Simulation summary

With Stillinger-Weber (force field), we obtain for ZnHgSTe (P3m1) a volume of 27 Å³ per atom.
Calculations on LiMgAs (P4/nmm) with GGA-PBEsol yield a volume of 17 Å³ per atom.